Relaxed structures from a DFT study of Si2Cl6 adsorbed on Mo/Si-terminated tetragonal MoSi2(110)

They can include metastable forms and reference structures, such as a clean host or a free molecule. Learned potentials proposed many of the starting structures, and made any amorphous part.

A slab (Cl6Mo28Si58), relaxed in rev-vdW-DF2 with the first 42 atoms held:
92
Lattice="12.0174 0 0 -6.0044 10.4182 0 0 0 25" pbc="T T F"
Si 10.746 0.245 6
Mo 8.155 0.744 6
Si 5.564 1.243 6
Si 3.021 1.733 6
Mo 0.43 2.232 6
Si 9.857 2.732 6
Si 7.314 3.222 6
Mo 4.723 3.721 6
Si 2.132 4.22 6
Si -0.411 4.71 6
Mo -3.002 5.209 6
Si 6.424 5.708 6
Si 3.881 6.198 6
Mo 1.29 6.697 6
Si -1.301 7.197 6
Si -3.844 7.686 6
Mo 5.583 8.186 6
Si 2.992 8.685 6
Si 0.449 9.175 6
Mo -2.142 9.674 6
Si -4.733 10.173 6
Mo 0 0 8.274
Si 9.426 0.499 8.274
Si 6.884 0.989 8.274
Mo 4.293 1.488 8.274
Si 1.702 1.988 8.274
Si -0.841 2.477 8.274
Mo 8.585 2.977 8.274
Si 5.994 3.476 8.274
Si 3.451 3.966 8.274
Mo 0.86 4.465 8.274
Si -1.731 4.964 8.274
Si 7.744 5.454 8.274
Mo 5.153 5.953 8.274
Si 2.562 6.452 8.274
Si 0.019 6.942 8.274
Mo -2.572 7.441 8.274
Si 6.854 7.941 8.274
Si 4.312 8.431 8.274
Mo 1.721 8.93 8.274
Si -0.871 9.429 8.274
Si -3.413 9.919 8.274
Mo 8.154 0.743 10.519
Mo 0.42 2.226 10.521
Si 7.317 3.22 10.549
Mo 4.713 3.698 10.541
Mo -2.999 5.22 10.524
Mo 1.293 6.701 10.513
Mo 5.584 8.203 10.521
Mo -2.128 9.681 10.537
Si -4.747 10.181 10.543
Si 10.732 0.249 10.578
Si 5.564 1.238 10.571
Si 3.021 1.738 10.576
Si 9.856 2.734 10.569
Si 2.134 4.225 10.575
Si -0.412 4.713 10.563
Si 6.419 5.706 10.558
Si 3.88 6.2 10.569
Si -1.29 7.19 10.572
Si -3.842 7.68 10.562
Si 3.002 8.681 10.572
Si 0.46 9.171 10.564
Mo 8.563 2.972 12.709
Mo 0.852 4.474 12.713
Mo 5.154 5.945 12.709
Mo 1.737 8.937 12.714
Si -3.417 9.871 12.703
Mo 0.062 0.006 12.758
Si 9.423 0.489 12.85
Si 6.93 0.969 12.81
Si 1.68 2.051 12.778
Si -0.831 2.493 12.84
Si 6.006 3.534 12.786
Si -1.753 4.92 12.829
Si 7.766 5.444 12.814
Si 2.544 6.46 12.839
Si 0.056 6.948 12.821
Mo -2.578 7.446 12.761
Si 6.807 7.892 12.786
Si -0.851 9.389 12.82
Mo 4.23 1.417 12.909
Si 3.473 4 12.887
Si 4.36 8.435 12.863
Si 3.155 0.85 15.188
Cl 5.416 1.708 15.229
Cl -5.127 10.39 15.201
Cl -2.88 7.477 15.391
Cl -0.054 8.907 16.239
Si -2.095 9.274 16.288
Cl 2.588 2.244 16.652
Cl -2.732 9.116 18.233

A slab (Cl6Mo28Si58), relaxed in rev-vdW-DF2 with the first 42 atoms held:
92
Lattice="12.0174 0 0 -6.0044 10.4182 0 0 0 25" pbc="T T F"
Si 10.746 0.245 6
Mo 8.155 0.744 6
Si 5.564 1.243 6
Si 3.021 1.733 6
Mo 0.43 2.232 6
Si 9.857 2.732 6
Si 7.314 3.222 6
Mo 4.723 3.721 6
Si 2.132 4.22 6
Si -0.411 4.71 6
Mo -3.002 5.209 6
Si 6.424 5.708 6
Si 3.881 6.198 6
Mo 1.29 6.697 6
Si -1.301 7.197 6
Si -3.844 7.686 6
Mo 5.583 8.186 6
Si 2.992 8.685 6
Si 0.449 9.175 6
Mo -2.142 9.674 6
Si -4.733 10.173 6
Mo 0 0 8.274
Si 9.426 0.499 8.274
Si 6.884 0.989 8.274
Mo 4.293 1.488 8.274
Si 1.702 1.988 8.274
Si -0.841 2.477 8.274
Mo 8.585 2.977 8.274
Si 5.994 3.476 8.274
Si 3.451 3.966 8.274
Mo 0.86 4.465 8.274
Si -1.731 4.964 8.274
Si 7.744 5.454 8.274
Mo 5.153 5.953 8.274
Si 2.562 6.452 8.274
Si 0.019 6.942 8.274
Mo -2.572 7.441 8.274
Si 6.854 7.941 8.274
Si 4.312 8.431 8.274
Mo 1.721 8.93 8.274
Si -0.871 9.429 8.274
Si -3.413 9.919 8.274
Mo 8.158 0.747 10.508
Mo 0.429 2.248 10.523
Mo -3.001 5.205 10.509
Mo 1.285 6.687 10.523
Mo 5.585 8.183 10.513
Mo -2.137 9.672 10.513
Si -4.734 10.175 10.549
Si 10.743 0.248 10.558
Si 5.574 1.236 10.568
Si 3.025 1.731 10.584
Si 9.856 2.732 10.565
Si 7.312 3.221 10.569
Mo 4.723 3.721 10.571
Si 2.127 4.221 10.593
Si -0.416 4.712 10.581
Si 6.436 5.711 10.568
Si 3.887 6.199 10.582
Si -1.301 7.193 10.558
Si -3.849 7.685 10.563
Si 2.99 8.687 10.556
Si 0.447 9.176 10.565
Mo 0.003 0.011 12.701
Mo 8.58 2.973 12.721
Mo -2.574 7.436 12.707
Mo 1.721 8.93 12.713
Si 9.399 0.505 12.817
Si 6.902 0.983 12.811
Mo 4.271 1.429 12.762
Si 1.665 1.981 12.797
Si -0.843 2.46 12.808
Si 5.995 3.476 12.834
Mo 0.839 4.472 12.791
Si -1.772 4.963 12.82
Si 7.764 5.456 12.812
Mo 5.152 6.017 12.763
Si 2.53 6.474 12.796
Si 0.026 6.972 12.808
Si 6.836 7.977 12.818
Si 4.328 8.476 12.786
Si -0.897 9.397 12.816
Si -3.415 9.879 12.785
Si 3.455 3.968 12.986
Cl 3.654 1.516 15.241
Cl 4.545 6.176 15.243
Si 4.002 3.866 15.31
Cl 0.522 4.522 15.472
Cl 5.82 3.517 16.299
Si 2.189 4.212 16.814
Cl 1.605 2.63 17.986
Cl 2.225 5.903 17.979

A slab (Cl6Mo28Si58), relaxed in rev-vdW-DF2 with the first 42 atoms held:
92
Lattice="12.0174 0 0 -6.0044 10.4182 0 0 0 25" pbc="T T F"
Si 10.746 0.245 6
Mo 8.155 0.744 6
Si 5.564 1.243 6
Si 3.021 1.733 6
Mo 0.43 2.232 6
Si 9.857 2.732 6
Si 7.314 3.222 6
Mo 4.723 3.721 6
Si 2.132 4.22 6
Si -0.411 4.71 6
Mo -3.002 5.209 6
Si 6.424 5.708 6
Si 3.881 6.198 6
Mo 1.29 6.697 6
Si -1.301 7.197 6
Si -3.844 7.686 6
Mo 5.583 8.186 6
Si 2.992 8.685 6
Si 0.449 9.175 6
Mo -2.142 9.674 6
Si -4.733 10.173 6
Mo 0 0 8.274
Si 9.426 0.499 8.274
Si 6.884 0.989 8.274
Mo 4.293 1.488 8.274
Si 1.702 1.988 8.274
Si -0.841 2.477 8.274
Mo 8.585 2.977 8.274
Si 5.994 3.476 8.274
Si 3.451 3.966 8.274
Mo 0.86 4.465 8.274
Si -1.731 4.964 8.274
Si 7.744 5.454 8.274
Mo 5.153 5.953 8.274
Si 2.562 6.452 8.274
Si 0.019 6.942 8.274
Mo -2.572 7.441 8.274
Si 6.854 7.941 8.274
Si 4.312 8.431 8.274
Mo 1.721 8.93 8.274
Si -0.871 9.429 8.274
Si -3.413 9.919 8.274
Mo 8.157 0.743 10.521
Mo 0.426 2.215 10.538
Mo 4.72 3.701 10.531
Mo -3.001 5.224 10.529
Mo 1.289 6.702 10.513
Mo 5.581 8.207 10.542
Mo -2.134 9.679 10.505
Si 10.744 0.24 10.578
Si 5.57 1.242 10.571
Si 3.017 1.737 10.57
Si 9.854 2.737 10.551
Si 7.315 3.221 10.569
Si 2.131 4.226 10.573
Si -0.415 4.717 10.569
Si 6.42 5.7 10.566
Si 3.877 6.192 10.568
Si -1.292 7.198 10.568
Si -3.841 7.687 10.557
Si 2.996 8.678 10.577
Si 0.457 9.174 10.55
Si -4.742 10.178 10.556
Mo 8.609 2.972 12.712
Mo 0.849 4.475 12.715
Mo 5.142 5.925 12.713
Mo 1.719 8.934 12.711
Si -3.4 9.951 12.7
Si 9.385 0.491 12.805
Si 6.902 0.98 12.837
Mo 4.279 1.458 12.76
Si 1.677 2.046 12.848
Si -0.838 2.548 12.794
Si 5.983 3.483 12.824
Si 3.467 3.963 12.838
Si 7.755 5.409 12.829
Si 2.527 6.462 12.841
Si 0.032 6.949 12.832
Mo -2.607 7.499 12.757
Si 6.811 7.872 12.782
Si -0.847 9.431 12.765
Si -1.762 5.007 12.851
Si 4.311 8.372 12.876
Mo -5.954 10.363 12.91
Cl -3.069 8.071 15.204
Si -4.977 9.656 15.212
Cl 11.176 0.716 15.261
Cl 4.324 1.17 15.414
Si 2.414 0.835 16.365
Cl 1.67 2.759 16.486
Cl 6.151 8.447 16.676
Cl 2.959 0.217 18.243

A slab (Cl6Mo28Si58), relaxed in rev-vdW-DF2 with the first 42 atoms held:
92
Lattice="12.0174 0 0 -6.0044 10.4182 0 0 0 25" pbc="T T F"
Si 10.746 0.245 6
Mo 8.155 0.744 6
Si 5.564 1.243 6
Si 3.021 1.733 6
Mo 0.43 2.232 6
Si 9.857 2.732 6
Si 7.314 3.222 6
Mo 4.723 3.721 6
Si 2.132 4.22 6
Si -0.411 4.71 6
Mo -3.002 5.209 6
Si 6.424 5.708 6
Si 3.881 6.198 6
Mo 1.29 6.697 6
Si -1.301 7.197 6
Si -3.844 7.686 6
Mo 5.583 8.186 6
Si 2.992 8.685 6
Si 0.449 9.175 6
Mo -2.142 9.674 6
Si -4.733 10.173 6
Mo 0 0 8.274
Si 9.426 0.499 8.274
Si 6.884 0.989 8.274
Mo 4.293 1.488 8.274
Si 1.702 1.988 8.274
Si -0.841 2.477 8.274
Mo 8.585 2.977 8.274
Si 5.994 3.476 8.274
Si 3.451 3.966 8.274
Mo 0.86 4.465 8.274
Si -1.731 4.964 8.274
Si 7.744 5.454 8.274
Mo 5.153 5.953 8.274
Si 2.562 6.452 8.274
Si 0.019 6.942 8.274
Mo -2.572 7.441 8.274
Si 6.854 7.941 8.274
Si 4.312 8.431 8.274
Mo 1.721 8.93 8.274
Si -0.871 9.429 8.274
Si -3.413 9.919 8.274
Mo 8.162 0.745 10.515
Mo 0.423 2.234 10.527
Mo 4.727 3.709 10.54
Mo 9.016 5.205 10.507
Mo 1.293 6.692 10.517
Mo 5.59 8.203 10.526
Mo -2.132 9.677 10.511
Si 10.742 0.249 10.575
Si 5.572 1.24 10.579
Si 3.035 1.74 10.571
Si 9.853 2.732 10.569
Si 7.309 3.221 10.571
Si 2.139 4.22 10.613
Si -0.419 4.711 10.566
Si 6.423 5.709 10.568
Si 3.891 6.189 10.572
Si -1.298 7.191 10.552
Si -3.845 7.682 10.559
Si 2.998 8.683 10.562
Si 0.453 9.177 10.563
Si -4.731 10.178 10.562
Si 1.702 2.045 12.746
Mo 8.572 2.974 12.726
Mo 5.162 5.973 12.727
Mo -2.567 7.433 12.703
Mo 1.728 8.919 12.713
Mo 0.04 0.016 12.764
Si 9.402 0.503 12.831
Si 6.918 0.975 12.812
Mo 4.286 1.443 12.786
Si -0.834 2.488 12.822
Si 5.955 3.505 12.838
Mo 0.824 4.488 12.769
Si -1.766 4.952 12.819
Si 7.771 5.447 12.813
Si 2.58 6.473 12.795
Si 0.028 6.996 12.782
Si 6.843 7.921 12.808
Si 4.34 8.438 12.826
Si -0.888 9.4 12.816
Si -3.378 9.869 12.762
Si 3.478 3.992 13.151
Cl 4.223 1.497 15.296
Cl 1.04 5.069 15.265
Cl -5.343 10.38 15.33
Si 2.764 3.501 15.397
Si 1.04 1.926 16.183
Cl -0.916 2.614 16.306
Cl 3.651 4.26 17.131
Cl 1.606 1.38 18.086

A slab (Cl6Mo28Si58), relaxed in rev-vdW-DF2 with the first 42 atoms held:
92
Lattice="12.0174 0 0 -6.0044 10.4182 0 0 0 25" pbc="T T F"
Si 10.746 0.245 6
Mo 8.155 0.744 6
Si 5.564 1.243 6
Si 3.021 1.733 6
Mo 0.43 2.232 6
Si 9.857 2.732 6
Si 7.314 3.222 6
Mo 4.723 3.721 6
Si 2.132 4.22 6
Si -0.411 4.71 6
Mo -3.002 5.209 6
Si 6.424 5.708 6
Si 3.881 6.198 6
Mo 1.29 6.697 6
Si -1.301 7.197 6
Si -3.844 7.686 6
Mo 5.583 8.186 6
Si 2.992 8.685 6
Si 0.449 9.175 6
Mo -2.142 9.674 6
Si -4.733 10.173 6
Mo 0 0 8.274
Si 9.426 0.499 8.274
Si 6.884 0.989 8.274
Mo 4.293 1.488 8.274
Si 1.702 1.988 8.274
Si -0.841 2.477 8.274
Mo 8.585 2.977 8.274
Si 5.994 3.476 8.274
Si 3.451 3.966 8.274
Mo 0.86 4.465 8.274
Si -1.731 4.964 8.274
Si 7.744 5.454 8.274
Mo 5.153 5.953 8.274
Si 2.562 6.452 8.274
Si 0.019 6.942 8.274
Mo -2.572 7.441 8.274
Si 6.854 7.941 8.274
Si 4.312 8.431 8.274
Mo 1.721 8.93 8.274
Si -0.871 9.429 8.274
Si -3.413 9.919 8.274
Mo 8.153 0.746 10.513
Mo 0.436 2.243 10.523
Mo 4.721 3.724 10.509
Mo 1.291 6.682 10.522
Mo 5.58 8.183 10.509
Si 0.45 9.173 10.549
Mo -2.147 9.675 10.513
Si 10.748 0.243 10.556
Si 5.57 1.245 10.563
Si 3.022 1.737 10.558
Si 9.851 2.731 10.582
Si 7.302 3.219 10.568
Si 2.136 4.218 10.581
Si -0.407 4.709 10.592
Mo -3.002 5.209 10.571
Si 6.426 5.708 10.569
Si 3.882 6.197 10.565
Si -1.305 7.198 10.584
Si -3.854 7.694 10.568
Si 2.994 8.682 10.558
Si -4.731 10.172 10.566
Mo -0.001 0 12.713
Mo 4.294 1.494 12.707
Mo 5.158 5.957 12.721
Mo 1.717 8.919 12.701
Si 9.41 0.455 12.786
Si 6.902 0.953 12.817
Si 1.695 1.958 12.808
Si -0.81 2.457 12.796
Mo 8.586 2.914 12.762
Si 5.974 3.474 12.812
Si 3.492 3.968 12.819
Mo 0.882 4.459 12.79
Si 7.745 5.454 12.834
Si 2.564 6.47 12.808
Si 0.056 6.949 12.797
Mo -2.55 7.5 12.763
Si 6.835 7.947 12.811
Si 4.339 8.425 12.818
Si -0.869 9.47 12.785
Si -3.386 9.951 12.817
Si -1.735 4.96 12.986
Cl 9.191 2.753 15.243
Cl -1.928 7.415 15.241
Si -2.28 5.061 15.311
Cl 1.203 4.423 15.468
Cl 7.92 5.416 16.299
Si -0.466 4.715 16.813
Cl -0.489 3.012 17.962
Cl 0.114 6.287 18
